alpha-WO₃ [P4/ncc, #130], (100) facet, thickness t = 13.4 Å by PBE -> average distance from each atom to its closest neighbor 1.812 Å, slab thickness between the outermost nuclei 13.40 Å, minimum nearest-neighbour distance 1.723 Å
YCN [C2/m, #12], (010) facet, thickness t = 3.7 Å by r2SCAN -> average distance from each atom to its closest neighbor 1.604 Å, slab thickness between the outermost nuclei 2.271 Å, minimum nearest-neighbour distance 1.258 Å
Ga₂InPAs₂ [I4̄m2, #119], (100) facet, thickness t = 8.1 Å by PBEsol -> average distance from each atom to its closest neighbor 2.431 Å, slab thickness between the outermost nuclei 6.746 Å, minimum nearest-neighbour distance 2.334 Å
MoWSe₄ [C2/m, #12], isolated sheet, 2-layer slab by r2SCAN+D3(BJ) -> average distance from each atom to its closest neighbor 2.527 Å, thickness between the outermost atoms 9.867 Å, mean interlayer d-spacing 6.541 Å
InSb, (110) slab, about 9 Å thick, with arsenic in place of the outermost antimony by LDA -> average distance from each atom to its closest neighbor 2.677 Å, thickness between the outermost atoms 6.958 Å, nearest-neighbour distance from a substitution site to the rest of the slab 2.626 Å
chalcopyrite BeSiN₂, (110) facet, thickness t = 10.1 Å by PBE -> average distance from each atom to its closest neighbor 1.721 Å, slab thickness between the outermost nuclei 8.772 Å, minimum nearest-neighbour distance 1.616 Å
Ga₂AsSb [P3m1, #156], (112̄0) facet, thickness t = 6.3 Å by PBE -> average distance from each atom to its closest neighbor 2.530 Å, slab thickness between the outermost nuclei 4.895 Å, minimum nearest-neighbour distance 2.459 Å
TaCuO₃ [R3̄c, #167], (112̄0) facet, thickness t = 7.8 Å by PBEsol -> average distance from each atom to its closest neighbor 1.879 Å, slab thickness between the outermost nuclei 7.675 Å, minimum nearest-neighbour distance 1.802 Å